{"formula": "LiAt·H2O", "sg": "Pmma, no. 51", "xc": "r²SCAN+rVV10", "electron mass (along c) [m_e]": 0.24, "electron mass (along a) [m_e]": 0.26, "electron mass (along b) [m_e]": 0.34}
{"formula": "AmAtF", "sg": "P4/nmm, no. 129", "xc": "r²SCAN+rVV10", "electron mass (in the ab plane) [m_e]": 0.22, "electron mass (along c) [m_e]": 0.26}
{"formula": "Sr3Cs4Br10", "sg": "I4/mmm, no. 139", "xc": "r²SCAN+rVV10", "electron mass (in the ab plane) [m_e]": 0.38, "electron mass (along c) [m_e]": 0.42}
{"formula": "Ti2MgCaO6", "sg": "C2/c, no. 15", "xc": "DFT (r2SCAN)", "electron mass (at 7° from c) [m_e]": 8.7, "electron mass (at 7° from the normal to the bc plane) [m_e]": 24, "electron mass (along b) [m_e]": 27}